According to LDA (VWN), CoSb₂O₆ (P3̄1m, trigonal) has a net magnetization of 0.33 μB per atom.

At the GGA-PBEsol level, Co9AgCu2 (P-1) (-1.5% biaxial strain in the (001) plane, other dimensions held) shows a net magnetization of 1.22 μB per atom.

At the HSE06 hybrid DFT level, MnPtFe₆ (P6̄m2, hexagonal) shows a net magnetization of 2.84 μB per atom.

At the r2SCAN meta-GGA level, Co₃RhNi₂ (P3m1, trigonal) shows a net magnetization of 1.28 μB per atom.